[DFT (LDA)] HfWO5 in I4mm: theoretical density = 5.617 g/cc, average nearest-neighbor distance ⟨dNN⟩ = 1.843 Å, lattice constant a = 5.227 Å, unit-cell edge length c = 9.571 Å, average distance from the Hf site to its 5 nearest neighbors = 1.992 Å